DFT results

Compound & Symmetry & System & Theory & Calculated band gap [eV] \\
\hline
BaCu4As2 & Cmmm & on the lattice of BaCu4P2 & DFT (r2SCAN) & 0.00 \\